DFT results

Calculations on 2 H at a regular As–As bond near the interface of Al2O3 on In0.5Ga0.5As(001) with an As-terminated surface (1.2 Å from interface 2 on the In0.5Ga0.5As side, bottom As-terminated In0.5Ga0.5As(001) surface in contact with Al2O3) with r2SCAN (remark: one site in one model; one charge is only metastable; the passivant doesn't stay bonded at the defect; includes a wider rearrangement of the stack; its depth differs with its charge; the same calculation in HSE06 missed its lab check) yield a +2/+1 CTL relative to the In0.5Ga0.5As VBM of -0.88 eV and a +2/0 CTL relative to the In0.5Ga0.5As VBM of -0.79 eV.